Task: estimate the r²SCAN result for Sc3AgAu2 [P-3m1].
Answer: C_abs/V of a small sphere in water (400–700 nm) 26 μm²/μm³ and C_abs/V of a small sphere in water (700–1350 nm) 9.9 μm²/μm³

Task: estimate the r²SCAN result for Co2NiSi [I-4m2].
Answer: C_abs/V of a small sphere in water (400–700 nm) 14 μm²/μm³ and C_abs/V of a small sphere in water (700–1350 nm) 4.9 μm²/μm³

Task: estimate the r²SCAN result for V6IrPd [Pm-3].
Answer: C_abs/V of a small sphere in water (400–700 nm) 11 μm²/μm³ and C_abs/V of a small sphere in water (700–1350 nm) 2.5 μm²/μm³

Task: estimate the r²SCAN result for TiCu6Be6 [Immm].
Answer: C_abs/V of a small sphere in water (400–700 nm) 18 μm²/μm³ and C_abs/V of a small sphere in water (700–1350 nm) 3.9 μm²/μm³

Q: What does r²SCAN give for V2RuN [P63/mmc]?
A: The C_abs/V of a small sphere in water (400–700 nm) is 7.6 μm²/μm³ and the C_abs/V of a small sphere in water (700–1350 nm) is 2.7 μm²/μm³.

Q: What does r²SCAN give for Ni3RhAl4 [P4/mmm]?
A: The C_abs/V of a small sphere in water (400–700 nm) is 22 μm²/μm³ and the C_abs/V of a small sphere in water (700–1350 nm) is 7.2 μm²/μm³.

Task: estimate the r²SCAN result for Ba3Sc2O7 [I4/mmm].
Answer: C_abs/V of a small sphere in water (400–700 nm) 4.0 μm²/μm³ and C_abs/V of a small sphere in water (700–1350 nm) 24 μm²/μm³

Q: What does r²SCAN give for CaMg2AgAu4 [R-3m]?
A: The C_abs/V of a small sphere in water (400–700 nm) is 23 μm²/μm³ and the C_abs/V of a small sphere in water (700–1350 nm) is 3.4 μm²/μm³.

Task: estimate the r²SCAN result for TaRu2 [Cmmm].
Answer: C_abs/V of a small sphere in water (400–700 nm) 8.6 μm²/μm³ and C_abs/V of a small sphere in water (700–1350 nm) 4.4 μm²/μm³

Task: estimate the r²SCAN result for Sr3Rh3Sn [Cmcm].
Answer: C_abs/V of a small sphere in water (400–700 nm) 20 μm²/μm³ and C_abs/V of a small sphere in water (700–1350 nm) 6.4 μm²/μm³

Task: estimate the r²SCAN result for BaPd6Ag6 [Immm].
Answer: C_abs/V of a small sphere in water (400–700 nm) 23 μm²/μm³ and C_abs/V of a small sphere in water (700–1350 nm) 5.9 μm²/μm³

Task: estimate the r²SCAN result for Zr5Pt [Cmmm].
Answer: C_abs/V of a small sphere in water (400–700 nm) 15 μm²/μm³ and C_abs/V of a small sphere in water (700–1350 nm) 3.7 μm²/μm³